DFT results

A Vac$_\text{S}^{0}$ center in MoSTe [P$\bar{6}$m2, No. 187] (54-atom host supercell) was studied in MS-B86bl (remark: doubtful), where its total magnetization of the cell equals 0.258 Bohr magnetons and its maximum site-projected spin moment equals 0.096 Bohr magnetons.

A Vac$_\text{O}^{0}$ center (next to 2 Ge and 1 Sc) in Sc$_4$GeO$_8$ [C2/m, No. 12] (26-atom host supercell) was studied in r2SCAN, where its avg. 1NN radial relaxation around the defect (+ outward, − inward) equals 0.030 Å and its largest displacement of a host atom equals 0.350 Å.

A Vac$_\text{Ti}^{0}$ center (site 1 of 2) in Ir$_2$TaTi$_5$ [P$\bar{4}$m2, No. 115] (32-atom host supercell) was studied in PBEsol, where its average DOS within approximately ±0.4 eV of the Fermi level equals 1.166 states/eV per atom.

Hg$_3$AgScY [P1, No. 1] was studied in r2SCAN (remark: doubtful: the cells may differ in a second way, such as a distortion that only some of them made, so their differences needn't come from the stated change), where its average DOS within approximately ±0.4 eV of the Fermi level equals 0.465 states/eV per atom.

Within B3PW91, CdI2-type NiO$_2$ is found to have a calculated maximum bandgap in the neighbourhood of the Fermi energy of 2.803 eV and a calculated energy gap between occupied and unoccupied states of 2.803 eV.

A Te$_\text{S}$ center in CuBSSe [Cc, No. 9] (1-in-10 replacement) was studied in DD-PBE0, where its calculated maximum bandgap in the neighbourhood of the Fermi energy equals 2.149 eV and its calculated energy gap between occupied and unoccupied states equals 2.149 eV.

Within OFR2, a Zn$_\text{Ni}$ center (10-fold site) in InNi$_5$V [P4/mmm, No. 123] (1-in-20 replacement) (remark: doubtful: it includes the strain energy of another functional's geometry) is found to have a substitution energy E$_{sub}$ of 0.50 eV.

Cl substituting for P in Ba4GeP [P4/mmm] (1 in 4) was studied in HSE06, where its substitution energy E$_{sub}$ equals -0.33 eV.

The (110) surface of Mn2NiAl3 [P4/mmm] (7.8 Å film) was studied in PBEsol+DMFT, where its long-time d-shell moment in the paramagnet (maximum over sites) equals 3.331 Bohr magnetons and its largest instantaneous d-shell moment m$_{inst}$ equals 3.506 Bohr magnetons.

The (10$\bar{1}$0) facet of InCuGd [P$\bar{6}$2m, No. 189] (12.8 Å thick film) was studied in PBEsol, where its surface formation energy equals 1.40 J/m².

W$_2$VSi$_6$ [I4/mmm, No. 139] was studied in PET-MAD-S 1.6 (machine-learned potential), where its mean atomic volume equals 13.0 Å³ per atom.

Co$_2$FeRh$_6$Ti$_3$ [C2/m, No. 12] was studied in PET-OMat-S (machine-learned potential) (remark: not the ground state), where its formation energy equals -0.50 eV per atom.

Within HSE06, Ag2Zn2TeO6 [C2/m] is found to have a calculated E$_g$ (direct) of 2.327 eV.

InRh$_3$Mg$_2$ [Cmmm, No. 65] was studied in PBEsol, where its formation energy equals -0.46 eV per atom.

A Sc$_\text{Zr}^{0}$ center (next to 12 Zn and 4 Zr) in Zn$_8$Zr$_3$Sc [P3m1, No. 156] (vs. pure elements, 36 atoms/cell) was studied in MACE-MPA-0 (machine-learned potential), where its E$_f$ equals -0.01 eV.

A Be$_\text{Pd}$ center in Pd$_3$V [Pm$\bar{3}$m, No. 221] (1-in-24 replacement) was studied in HSE06 (remark: doubtful: the cells may be in different spin or electronic states, so their differences needn't come from the stated change), where its average DOS within approximately ±0.4 eV of the Fermi level equals 0.339 states/eV per atom and its spin polarization around the Fermi energy equals 21.11 %.